crystal  space group  case  method  cubic forces at classical thermal displacements percent of harmonic  four phonon percent of heat carrying phonons scattering  tunnelling percent of conductivity
CrSiAsO  Pmc2₁, orthorhombic  at T = 600 K  r2SCAN  26  14  28
Sr₂AgF₈  Immm, orthorhombic  at T = 300 K  r2SCAN  24  13  22
Ca₂SnS₄  Cmmm, orthorhombic  at T = 300 K  r²SCAN+rVV10  20  6  3
zinc-blende AlAs  F-43m  at 600 K  r2SCAN  23  29  0.00
CaGe2O5  Pbam  at 300 K  r2SCAN  13  3  6
Ba2AlTaO6  Fm-3m  at 600 K  r2SCAN  18  8  13
AgAlGeO4  I-4  at 600 K  r2SCAN  22  25  26
rhombohedral B₄C  R3̄m, rhombohedral  at T = 300 K  r2SCAN  12  1  0.00
CuIn₅Te₈  P4̄2m, tetragonal  at T = 300 K  r²SCAN+rVV10  21  13  4
Ti2GeSi  P21/m  at 300 K  r2SCAN  13  3  1
In6IrO12  R-3  at 600 K  r2SCAN  21  27  35
TiCu₂  Cmcm, orthorhombic  at T = 300 K  r2SCAN  15  11  3
4H-AlN  -  at T = 600 K  r2SCAN  17  5  1
Ba₄Nb₂WO₁₂  R3m, rhombohedral  at T = 300 K  r2SCAN  16  9  24
LaHfTaO6  P-31c  at 600 K  r2SCAN  20  10  22
SrMg₂Al₂N₄  Cm, monoclinic  at T = 300 K  r2SCAN  14  5  2
MnInCr₂O₆  P1, triclinic  at T = 600 K  r²SCAN+U  21  5  11
IrP₂O₇  P1̄, triclinic  at T = 600 K  r2SCAN  19  31  14
Ag₂MnP₂S₆  C2/c, monoclinic  at T = 300 K  r²SCAN+rVV10  17  29  14
Cr₂(PO₄)(P₂O₇)  C2/c, monoclinic  at T = 600 K  r²SCAN+U  20  25  24
HgIn₂S₄ thiospinel  -  at T = 300 K  r2SCAN  20  13  17
Yb2Ru2O7  Fd-3m  at 300 K  r2SCAN  15  5  9
MgHgSe₂  Cm, monoclinic  at T = 300 K  r²SCAN+rVV10  25  37  15
2H-AgFeO₂  -  at T = 300 K  r²SCAN+U  18  16  1